Computed values

HSE06 ΔSCF on r2SCAN+rVV10 geometries gives a surface Hf atom (bonded to 6 O, and to N of the adsorbate; 0.9 Å below the adsorbate-free surface's top heavy atom) beside the adsorbed product of the step SiH2(NEt2)2 → SiH2(NEt2)* + NEt2* on pristine monoclinic HfO2(-111) (coverage = 0.76/nm2) (remark: its lab check passed, but had no case like this; the product may have lower forms; less sure for a transition metal in a compound) a core-level Hf 4f7/2 binding-energy shift (relative to the substrate's own line) of 0.35 eV.

DFT (PBEsol) predicts that the band of the umbrella of CH3 bonded to O (3 modes per cell) at the reacting site before the step O-H* + O-Hf(OMe)3* → (O)2Hf(OMe)2* + MeOH (earlier: Hf(OMe)4 monomer binds at O-H and loses OMe as MeOH) on amorphous SiO2 with a surface OH density of 4.1 nm⁻² (cell area 1.5 nm²) (remark: such values missed their lab check in r2SCAN+rVV10; one small patch, and a learned potential made the glass) has a harmonic wavenumber (intensity-weighted mean) of 1403 cm-1.

r2SCAN+rVV10 gives the reaction Pb* + 2 F* + SiCl4(g) → Pb vacancy + PbFCl(g) + SiFCl3(g) at a top Pb atom (originally bonded to 7 F) on β-phase PbF2(111) (1.35 nm² surface cell) (remark: this method missed its lab check on which materials etch; may include a rearrangement of the surface; the vacancy's form may be peculiar to r2SCAN+rVV10) an overall reaction energy per atom removed of 1.91 eV.

HSE06 at r2SCAN's lattice gives Si-site Ga adjacent to a Si antisite on the C site in 4H-CSi (4H polytype, charge 0, Cs symmetry, local vibrational mode: the highest of 2, in a phonon gap) (remark: its lab check passed, but had no case like this) a harmonic wavenumber of 674 cm-1.

hybrid DFT (HSE06) predicts that the B self-interstitial in BN [No. 216] (N↑ − N↓ equivalent to 0 μB at q = +3 and 1 μB at q = +2) (remark: one charge is never the lowest (negative U); one vibration describes it poorly; from an extrapolated curve; such values missed their lab check) has a Huang Rhys factor (charge +2, from the geometry of charge +3) of 32.

optB88-vdW//rev-vdW-DF2 gives the dissociation step *CCH2CCHCHCC → *CCHCHCC + *CH2C on the (100) facet of Ir (remark: not checked against measurements) a reaction energy (each species adsorbed separately) of 0.33 eV.

r2SCAN+rVV10//rev-vdW-DF2 predicts that the reaction Rh(acac)(cod)* → Rh(cyclo[CH2CH2CHCHCH2CHCHCH])(acac)* + H* on Rh(100) (acac: acetylacetonate, cod: 1,5-cyclooctadiene) (remark: this method puts whole depositions too far uphill) has a reaction energy (each species adsorbed separately) of -0.38 eV.

PBE0-D3(BJ)/SMD//B3LYP-D4 predicts that SiH3-SiH3 as a silicon cluster model, Si-Si bond oxidized by HO2⁻(aq) (1 explicit waters beyond the reactants, c(etchant) = 1 mol/L, multistep oxidation) (remark: this method missed its lab check; in ωB97M-V/SMD it lies below a neighboring minimum, so is no barrier from that side; with so few waters the separated reactants lie too high, so the etchant seems too reactive) has a Gibbs energy of the first transition state relative to the separated reactants (Si-O forms, 25 °C) of 28.3 kJ/mol.